Calculated properties

1. TiOSe (space group F-43m): DFT-PBE lowest q = 0 optical phonon frequency ν$_{opt}$ (minus sign if imaginary) -166.7 cm⁻¹
2. Nb2ZrO6 (space group Immm): SevenNet-0 (machine-learned potential) lowest q = 0 optical phonon frequency ν$_{opt}$ (minus sign if imaginary) 102.4 cm⁻¹
3. CaMg$_{14}$Ta (space group P-6m2): PET-OMAD-S (machine-learned potential) lowest q = 0 optical phonon frequency ν$_{opt}$ (minus sign if imaginary) 69.27 cm⁻¹
4. Hf2GeSiO8 (space group Cmm2): SevenNet-l3i5 (machine-learned potential) lowest q = 0 optical phonon frequency ν$_{opt}$ (minus sign if imaginary) 108.7 cm⁻¹
5. Cd2SeTe (space group P3m1), +2.25% biaxial strain in the (0001) plane: LAK lowest q = 0 optical phonon frequency ν$_{opt}$ (minus sign if imaginary) 24.07 cm⁻¹
6. full-Heusler TaFe$_2$Al: PET-OMat-S (machine-learned potential) lowest q = 0 optical phonon frequency ν$_{opt}$ (minus sign if imaginary) 209.1 cm⁻¹
7. TiCoAl$_2$ (space group P3m1): EAM (force field) (remark: doubtful: it relaxed to a cell whose proportions differ from the given one's by over 8%) lowest q = 0 optical phonon frequency ν$_{opt}$ (minus sign if imaginary) 80.47 cm⁻¹
8. CoCrGe$_2$ (space group P2$_1$): PET-OMat-S (machine-learned potential) lowest q = 0 optical phonon frequency ν$_{opt}$ (minus sign if imaginary) 110.2 cm⁻¹
9. InGaP$_2$ (space group P3m1), -4.5% (0001) biaxial strain, out-of-plane dimension fixed: DFT-r2SCAN lowest q = 0 optical phonon frequency ν$_{opt}$ (minus sign if imaginary) 40.40 cm⁻¹
10. GaSbAs2 (space group R3m): DFT-PBEsol lowest q = 0 optical phonon frequency ν$_{opt}$ (minus sign if imaginary) 52.28 cm⁻¹
11. Ge3Si7 (space group R3m): DFT-PBE lowest q = 0 optical phonon frequency ν$_{opt}$ (minus sign if imaginary) 58.12 cm⁻¹
12. Al$_2$PAs (space group P3m1), applied [1-100]–[0001] shear of +3.6%: DFT-PBEsol lowest q = 0 optical phonon frequency ν$_{opt}$ (minus sign if imaginary) 82.51 cm⁻¹, one-third of the trace of the high-frequency dielectric tensor 8.985
13. D019 YAl$_3$ (space group P6$_3$/mmc), (0001) in-plane biaxial strain of -3.6%: DFT-PBEsol lowest q = 0 optical phonon frequency ν$_{opt}$ (minus sign if imaginary) 139.2 cm⁻¹
14. ZnTiO3 (space group Pna21): DFT-PBE lowest q = 0 optical phonon frequency ν$_{opt}$ (minus sign if imaginary) 60.58 cm⁻¹
15. HfZrI4Cl4 (space group P2): PBE+D3(BJ) lowest q = 0 optical phonon frequency ν$_{opt}$ (minus sign if imaginary) 24.96 cm⁻¹, one-third of the trace of the high-frequency dielectric tensor 4.281
16. Cd3SSeTe (space group P3m1), -1.5% biaxial strain in the (0001) plane: Stillinger-Weber (force field) lowest q = 0 optical phonon frequency ν$_{opt}$ (minus sign if imaginary) 53.99 cm⁻¹
17. ScSbSe2Te, sheet, +2% biaxial strain in its plane: DFT (LDA) lowest q = 0 optical phonon frequency ν$_{opt}$ (minus sign if imaginary) 51.40 cm⁻¹
18. TiO$_2$ (space group Pca2$_1$), at the lattice parameters of HfO$_2$: DFT-PBEsol lowest q = 0 optical phonon frequency ν$_{opt}$ (minus sign if imaginary) -34.36 cm⁻¹, one-third of the trace of the high-frequency dielectric tensor 7.855, long-wavelength index of refraction (isotropic average) 2.803 [expt.: unstrained TiO2 (anatase, I41/amd): refractive index 2.55 (in air); unstrained TiO2 (rutile, P42/mnm): electronic permittivity 7]
19. Pd$_2$NiAg$_2$Cu$_7$ (space group Pmm2): EAM (force field) lowest q = 0 optical phonon frequency ν$_{opt}$ (minus sign if imaginary) 65.48 cm⁻¹
20. InGaNAs (space group R3m): MACE-MPA-0 (machine-learned potential) lowest q = 0 optical phonon frequency ν$_{opt}$ (minus sign if imaginary) 66.16 cm⁻¹
21. Zn$_2$SeTe (space group R3m): AM05 lowest q = 0 optical phonon frequency ν$_{opt}$ (minus sign if imaginary) 39.72 cm⁻¹
22. Si$_3$As$_4$ (space group P31c), (0001) in-plane biaxial strain of -1.2%: DFT-PBEsol lowest q = 0 optical phonon frequency ν$_{opt}$ (minus sign if imaginary) 49.08 cm⁻¹
23. Hf$_2$SnGeO$_8$ (space group Immm), -1.2% [100] uniaxial strain: DFT-PBEsol lowest q = 0 optical phonon frequency ν$_{opt}$ (minus sign if imaginary) 54.52 cm⁻¹, one-third of the trace of the high-frequency dielectric tensor 4.577, long-wavelength index of refraction (isotropic average) 2.139
24. RuCo$_2$Al (space group Fm-3m): DFT-PBEsol lowest q = 0 optical phonon frequency ν$_{opt}$ (minus sign if imaginary) 207.4 cm⁻¹